Calculated properties

Within BLYP, CaLaIrCu (space group Amm2) is found to have an enthalpy of formation of -0.61 eV atom⁻¹.
Pb2SSeTe2 (space group C2) was studied in DFT (PBEsol), where its enthalpy of formation equals -0.07 eV atom⁻¹.
Within r2SCAN meta-GGA, TaPt3 (space group Pm-3m) is found to have an enthalpy of formation of -0.57 eV atom⁻¹.
AuSnAs (space group R3m) was studied in r2SCAN meta-GGA, where its enthalpy of formation equals -0.02 eV atom⁻¹.
Ir2PdAl3 (space group P4/mmm) was studied in vdW-DF3-opt2 (remark: doubtful: it includes the strain energy of another functional's geometry), where its enthalpy of formation equals -0.91 eV atom⁻¹.
InS3 (space group P1) was studied in r2SCAN+D3(BJ), where its enthalpy of formation equals -0.45 eV atom⁻¹.
Within r2SCAN meta-GGA, Zr2CrMn2Fe (space group C2/m) (remark: doubtful) is found to have an enthalpy of formation of -0.12 eV atom⁻¹.
Within DFT (PBEsol), Ba2Sr2AsSbBr2 (space group P2/m) is found to have an enthalpy of formation of -1.58 eV atom⁻¹.
CsRbNa2BrCl3 (space group Cm) was studied in DFT (PBEsol), where its enthalpy of formation equals -1.86 eV atom⁻¹.
Within r2SCAN+D3(BJ), PdSnSe4 (space group C2/m) is found to have an enthalpy of formation of -0.38 eV atom⁻¹.
Within PET-OMat-S (machine-learned potential), TiTaSi2 (space group P2/m) is found to have an enthalpy of formation of -0.19 eV atom⁻¹.
Within vdW-DF-cx, H2Hg2O3 (space group P-3m1) is found to have an enthalpy of formation of -0.71 eV atom⁻¹.
Sc3ZnAl2 (space group P4/mmm) was studied in r2SCAN+rVV10+SOC, where its enthalpy of formation equals -0.48 eV atom⁻¹.
Within TM, HfTiZr6Pd4 (space group I4mm) is found to have an enthalpy of formation of -0.45 eV atom⁻¹.
Within DFT (PBEsol), Mg4Hg2Se4TeS (space group Cm) is found to have an enthalpy of formation of -0.84 eV atom⁻¹.
Within DFT-LDA, ordered Ge1.5Sn1.5C (space group R3m) is found to have an enthalpy of formation of 0.51 eV atom⁻¹.
Within HSE06 hybrid DFT, ScRhPtAu (space group Pmmm) (remark: doubtful: it includes the strain energy of another functional's geometry) is found to have an enthalpy of formation of -0.92 eV atom⁻¹.
Within r2SCAN meta-GGA, IrPtCuAl (space group Pmmm) is found to have an enthalpy of formation of -0.56 eV atom⁻¹.
Within LAK, half-Heusler CuMgSb (space group F-43m) (remark: doubtful: it includes the strain energy of another functional's geometry) is found to have an enthalpy of formation of -0.25 eV atom⁻¹.
Sc3As2S (space group Immm) was studied in RPA@r2SCAN, where its enthalpy of formation equals -1.72 eV atom⁻¹.
Within vdW-DF, CrMo2Co6Zn3 (space group Cmmm) (remark: doubtful: it includes the strain energy of another functional's geometry) is found to have an enthalpy of formation of 0.02 eV atom⁻¹.
Y2Rh3Si (space group R-3m) was studied in PET-OMat-S (machine-learned potential), where its enthalpy of formation equals -0.96 eV atom⁻¹.
AgHg2BTe4 (space group I-4) was studied in HSE06 hybrid DFT, where its enthalpy of formation equals -0.07 eV atom⁻¹.
Within TM, Ta2WMoN4 (space group Pmm2) is found to have an enthalpy of formation of -0.76 eV atom⁻¹.
BiScSeTe2 (space group R-3m) was studied in r2SCAN+rVV10+SOC (remark: doubtful: it includes the strain energy of another functional's geometry), where its enthalpy of formation equals -0.89 eV atom⁻¹.
NbRh2 (space group Fd-3m) was studied in r2SCAN meta-GGA, where its enthalpy of formation equals -0.20 eV atom⁻¹.
Within DFT (PBEsol), BaInZn2Ge (space group Imm2) is found to have an enthalpy of formation of -0.36 eV atom⁻¹.
Within r2SCAN meta-GGA, Mg2HgZnS4 (space group R3m) is found to have an enthalpy of formation of -1.11 eV atom⁻¹.
Cu2CdSnSe3S (space group Cm) was studied in r2SCAN meta-GGA, where its enthalpy of formation equals -0.47 eV atom⁻¹.
Within RPA@r2SCAN, LaAlSn (space group P-6m2) is found to have an enthalpy of formation of -0.67 eV atom⁻¹.
Rb2KNaPt2C4 (space group Cm) was studied in HSE06 hybrid DFT, where its enthalpy of formation equals -0.11 eV atom⁻¹.
LaSc2Ga2 (space group I4/mmm) was studied in r2SCAN meta-GGA, where its enthalpy of formation equals -0.59 eV atom⁻¹.